First-principles data

DFT-PBEsol predicts that rhombohedral AgZnSeH (R-3m, #166) has an average electron effective mass of 0.37 m₀.
GW (G0W0 from r2SCAN) gives Al4CO4 (Cmc21) (+4.5% shear strain between [010] and [100]) a calculated direct band gap of 6.162 eV and an optical transition energy (median) of 11.73 eV.
DFT-r2SCAN gives monoclinic Ir6Pt (C2/m, #12) an average nearest-neighbor distance at the 12-coordinate Ir site of 2.726 Å.
PET-OMat-S (machine-learned potential) gives tetragonal VRuPd2 (P4/mmm, #123) a lowest ω_opt(Γ) (< 0 if imaginary) of -63.33 cm⁻¹.